Calculated properties

RPBE ΔSCF on r²SCAN+rVV10 geometries predicts that a surface Ti atom (bonded to 5 N, and to Si of the adsorbate; level with the adsorbate-free surface's top heavy atom) beside the adsorbed product of the step SiMe2(NMe2)2 → SiMe2(NMe2)* + NMe2* on clean TiN(100) surface (surface coverage 0.86 nm⁻²) (remark: its lab check passed, but had no case like this; its calibration, in a metal, may not carry over; the product may have lower forms) has a Ti 2p3/2 binding energy (referenced to the Fermi level, calibrated to one measured line) of 454.74 eV.